First-principles data

| Crystal | Symmetry | System | Method | Remark | E_f [eV atom⁻¹] | measured |
|---|---|---|---|---|---|---|
| VWTa2Se8 | P3m1 | - | rev-vdW-DF2 | - | -0.71 | - |
| GeS | Imm2 | - | PET-MAD-S 1.6 (machine-learned potential) | doubtful: it includes the strain energy of another functional's geometry | -0.24 | GeS (Pnma): formation enthalpy -69 kJ/mol (298 K) |
| ThSeF2 | Pmmn | - | HSE06 | doubtful: it includes the strain energy of another functional's geometry | -3.44 | - |
| W2TaN3 | R32 | - | RPA@r2SCAN | - | -0.47 | - |
| AuPd3Nb6 | Amm2 | - | HSE06 | - | -0.31 | - |
| Bi2In4Ba | C2/m | - | PET-OMAD-S (machine-learned potential) | doubtful: it relaxed to a cell whose proportions differ from the given one's by over 8% | -0.26 | - |
| PtNiCs4Se4 | Cm | - | SevenNet-l3i5 (machine-learned potential) | - | -0.84 | - |
| Ir3Pd5 | C2/c | - | PBEsol | - | 0.15 | - |
| Ag7Fe | I4/mmm | - | r2SCAN | doubtful: it includes the strain energy of another functional's geometry | 0.18 | - |
| In2Cu2MgS5 | P1 | P1 configuration | r2SCAN | - | -0.81 | - |
| RhW2Ti3 | I4/mmm | I4/mmm-type order, 67% pairs of dissimilar atoms | LDA | doubtful: it includes the strain energy of another functional's geometry | -0.28 | - |
| UPdSb2 | P4/nmm | - | PBEsol+D3(BJ) | - | -0.40 | - |
| PbNi7 | Fm-3m | - | PET-OMat-S (machine-learned potential) | - | 0.17 | - |
| CdPb2Br6 | P-31m | - | r2SCAN+rVV10 | - | -1.22 | - |
| Ni3Cu3Co2 | Pm | - | r2SCAN | - | 0.07 | - |
| PtLa | P6_3/mmc | - | PET-OMat-S (machine-learned potential) | - | -1.12 | PtLa (Cmcm): formation enthalpy -199 kJ/mol, or -1.03 eV/atom (298 K, high temperature calorimetry) |
| Hg5MgTe6 | P3m1 | - | SevenNet-l3i5 (machine-learned potential) | - | -0.28 | - |
| Ru4Zn3Sn | I4/mmm | - | LDA | - | 0.08 | - |
| GaNiPt2 | P4/mmm | - | WC | - | -0.43 | - |
| Zr5TeS3 | Cm | - | PBEsol | - | -1.28 | - |
| Zr2S2SeTe | P2_1/m | - | optB88-vdW | doubtful: it includes the strain energy of another functional's geometry | -1.46 | - |
| hemusite (MoSnCu6S8) | - | - | MACE-MPA-0 (machine-learned potential) | - | -0.39 | - |
| K2ZrBr5Cl | I4mm | - | PET-OMAD-S (machine-learned potential) | - | -1.76 | - |
| PbBa2O2S2 | P2_1/m | - | r2SCAN | - | -1.82 | - |